First-principles data

O(2×1)/Mo(110) with threefold-hollow adsorption at θ_O = 0.5, surface Mo atom (bonded to O and 10 Mo, and to I of the adsorbate; 1.1 Å below the adsorbate-free surface's top heavy atom; one of 4 alike) beside reacted SiH2I2 (split into SiH2 (on O) and 2 × I (on Mo)), adsorption density 0.89 nm⁻² by r2SCAN ΔSCF on r2SCAN+rVV10 geometries (remark: its lab check passed, but had no case like this; other products may be lower) => core-level Mo 3d5/2 binding energy (from the Fermi level, calibrated to one measured line) 228.08 eV, core-level Mo 3d5/2 binding-energy shift (relative to the substrate's own line) 0.19 eV, initial-state part of the Mo 3d5/2 shift (relative to the substrate's own line) 0.33 eV, final-state (screening) part of the Mo 3d5/2 shift (relative to the substrate's own line) -0.14 eV